substitutional F on the N site near the interface of Si₃N₄ on the polar faces of GaN, 1.2 Å into the GaN from its (0001) gallium-face interface with Si₃N₄ (interface 1)
functional: TASK
remark: one site in one model; a metastable level in HSE06; the same calculation in HSE06 missed its lab check
transition level above valence band of GaN (+2/+1): 2.72 eV
transition level above valence band of GaN (+1/0): 1.96 eV

interstitial oxygen close to the interface between Al₂SiO₅ and GaN(0001), 1.3 Å on the Al₂SiO₅ side of interface 2 (N-face GaN(0001̄)/a-Al₂SiO₅), bonded to 2 Al + 1 Si at charge +2 and to 3 Al at charge -2
functional: HSE06
remark: one site in one model; a metastable level; includes a wider rearrangement of the stack; its depth differs with its charge; this method missed its lab check
transition level above valence band of GaN (-1/-2): 0.69 eV
transition level below conduction band of GaN (-1/-2): 2.52 eV
transition level above valence band of amorphous Al2SiO5 (-1/-2): 1.62 eV
transition level below conduction band of amorphous Al2SiO5 (-1/-2): 4.10 eV

an N vacancy with added F near the interface of SiO2 on GaN(1-100), 0.5 Å into the GaN from interface 1
functional: r2SCAN
remark: one site in one model; the same calculation in HSE06 missed its lab check
transition level above valence band of GaN (+2/0): 1.17 eV

interstitial hydrogen close to the interface between HfO₂ and GaN(0001), a-HfO₂/GaN(0001) (Ga face) interface 1, 1.0 Å into the a-HfO₂, 1 O bonded at q = +1, 2 Hf bonded at q = -1
functional: r2SCAN
remark: one site in one model; one charge is only metastable; the H stays a proton, with its electrons on the stack's own atoms; the same calculation in HSE06 missed its lab check
transition level above valence band of GaN (+1/0): 3.19 eV

an N vacancy with added H near the interface of Al2O3 on GaN(0001), 4.1 Å into the GaN from interface 1, the Ga face, (0001), of GaN against Al2O3
functional: r2SCAN
remark: one site in one model; the passivant doesn't stay bonded at the defect; the same calculation in HSE06 missed its lab check
transition level above valence band of GaN (+2/0): 1.58 eV

a Ga vacancy near the interface of pseudomorphic Al0.25Ga0.75N on GaN(0001), 3.5 Å into the Al0.25Ga0.75N from interface 2, the N face, (000-1), of GaN against Al0.25Ga0.75N, at a site bonded to 4 N
functional: TASK
remark: one site in one model; one charge is only metastable; a broken-symmetry spin state; the same calculation in HSE06 missed its lab check
transition level above valence band of GaN (+1/0): -0.05 eV

gallium vacancy in the vicinity of the interface between a pseudomorphic Al₀.₅Ga₀.₅N layer and GaN(0001), 1.0 Å into Al₀.₅Ga₀.₅N from interface 2, N-face GaN (0001̄) / Al₀.₅Ga₀.₅N, 4-fold N coordination
functional: HISS
remark: one site in one model; the defect moves or rebonds away from this site; the same calculation in HSE06 missed its lab check
transition level above valence band of GaN (+4/+3): 0.38 eV
transition level above valence band of GaN (+3/0): 0.86 eV